Computed values

MoSc2N4 (space group Fddd)
functional: HSE06
computed E_gap: 1.54 eV

TlAuI2Br2 (space group C2/c)
functional: TASK
computed E_gap: 0.78 eV

GeO (space group Imm2), at 2 GPa
functional: r2SCAN
computed E_gap: 2.26 eV

La3YAs4 (space group Cmmm)
functional: HSE06
computed E_gap: 0.00 eV